Simulation summary

Th-Pt-Cu compound Th3Pt4Cu4 [Immm, #71], (011) surface by r2SCAN => adsorption energy of whole CH4 in r2SCAN -0.22 eV